Calculated properties

## Y2Au2ZnHg2 [P-1], P-1 site ordering, fraction of unlike pairs = 75%
PET-MAD-S 1.6 (machine-learned potential) results
Debye temperature from elastic wave velocities: 174.1 K

## LiAl2IO6 [R3]
BEEF-vdW results
remark: doubtful: it includes the strain energy of another functional's geometry
formation enthalpy: -1.9 eV/atom

## PtZrSe3Te [Pm], -0.75% uniaxial strain along [001]
rev-vdW-DF2 results
DOS near EF (about ±0.2 eV): 0.215 states/eV per atom
ΔE vs. the undeformed cell: 0.343 meV atom⁻¹
tension-positive uniaxial stress: -0.596 GPa

## dicyanogen [Pbca], +2% (001) biaxial strain
r2SCAN+D3(BJ) results
cell volume per atom: 16 Å³/atom

## MgTi3Fe4 [R-3m]
PBEsol results
formation enthalpy: -0.2 eV/atom

## Rh3Co13 [Cmm2]
r2SCAN results
remark: doubtful: it includes the strain energy of another functional's geometry
formation enthalpy: 0.0 eV/atom

## Hg3SSe2 [P3m1], +1% uniaxial strain along [0001]
PBEsol results
cell volume per atom: 28 Å³/atom

## ReCo3 [P63/mmc]
HSE06 results
spin polarisation of the electronic states near the Fermi level: -32.65 %
largest on-site spin moment: 1.950 μ_B

## MgHfPt4Ga2 [Amm2]
optPBE-vdW results
DOS near EF (about ±0.2 eV): 0.310 states/eV per atom

## BeZnSiGeAs4 [C2], atomic ordering with C2 symmetry
SevenNet-0+D3(BJ) (machine-learned potential) results
formation enthalpy: -0.2 eV/atom

## Ti2ZrMoSe8 [P2/m]
r2SCAN+rVV10 results
remark: doubtful
formation enthalpy: -1.1 eV/atom

## W2Ir3Pt3 [P-6m2], same cell size and shape as W2Ir3Co3
PBEsol results
average nearest-neighbor distance: 2.597 Å
average of the 12 shortest interatomic distances from the Pt site: 2.640 Å